DFT results

formula & symmetry & functional & mean atomic volume [Å³ per atom] \\
\hline
CsThS$_2$F & P2$_1$/m, No. 11 & r2SCAN & 31.8 \\
Ca3Pd2In3Ge & P-62m & r2SCAN & 23.1 \\
Mo$_2$CoNi & I4/mmm, No. 139 & r2SCAN & 13.0 \\
W$_2$CoPt & I4/mmm, No. 139 & EAM (force field) & 15.2 \\